{"formula": "Ge-I", "case": "neutral interstitial Cu atom, cell size N_atoms = 32", "xc": "PBEsol", "max. displacement of host atoms [Å]": 0.061}